Computed values

1. Hf5S7Se3 in Cm: r2SCAN+D3(BJ) formation energy -1.79 eV/atom
2. Fe4Ni in R-3m, (10-11) surface, 4.2 Å film: BEEF-vdW E_vac − E_F 4.55 eV
3. TiNbMo6 in P4/mmm, Mn_Mo (site 2 of 3), 1 in every 24 substituted: r²SCAN substitutional energy 1.11 eV
4. V3PtS7Te in R3m: GGA-PBEsol formation energy -0.68 eV/atom
5. Sr2In3Bi2 in C2/m, (100) surface, 16.8 Å film: MS1 (remark: doubtful: it includes the strain energy of another functional's geometry) surface formation energy 0.41 J/m^2
6. Cd3Hg2S4Te in Imm2: GGA-PBEsol cell volume per atom 26.6 Å3/atom
7. MgSn2O3 in Pmmn, neutral O_i, 24-site supercell, all Δμ = 0 relative to the elemental phases: r2SCAN+D3(BJ) formation energy E_f -2.64 eV
8. roterbärite (CuPdBiSe3), (010) surface plane, 4.0 Å thick film: HISS calculated bandgap 0.86 eV
9. MgScNi4 in F-43m, neutral Sc_Mg, 24-atom supercell: HISS density of states N(E) averaged over approximately E_F ± 0.4 eV 0.427 states/eV per atom
10. Ca2SiO4 (001) surface in C2/c, 8.9 Å thick film: r2SCAN+rVV10 electron affinity χ 2.30 eV
11. In5N2As2Sb in Cm: GGA-PBEsol density of states N(E) averaged over approximately E_F ± 0.2 eV 0.132 states/eV per atom, G_H 26.65 GPa, isotropic Young's modulus in the Voigt–Reuss–Hill (VRH) scheme 70.94 GPa, isotropic Poisson ratio (VRH) 0.331, Vickers hardness predicted by an empirical model 4.024 GPa, longitudinal sound velocity v_l (polycrystalline) 4.096 km/s
12. In5N2PAs2 in Cm, Sb_As, 1 in every 6 substituted: AM05 (remark: doubtful: it includes the strain energy of another functional's geometry) substitutional energy 0.73 eV